Calculated properties

r2SCAN meta-GGA run on Cr5Sn in C2/m finished: maximum local magnetic moment = 3.14 μ_B, magnetic polarization J = 0.00 T, absolute DOS spin polarization at EF = 0.00 %
r2SCAN meta-GGA run on MnFe5 in P6/mmm finished: formation energy per atom = 0.31 eV atom⁻¹